| formula | space group | theory | remark | heat of formation [eV per atom] |
|---|---|---|---|---|
| PbZrO$_3$ | Amm2 | PBEsol | doubtful: it includes the strain energy of another functional's geometry | -2.56 |
| ZrNbGe$_2$ | Immm | PBE | - | -0.42 |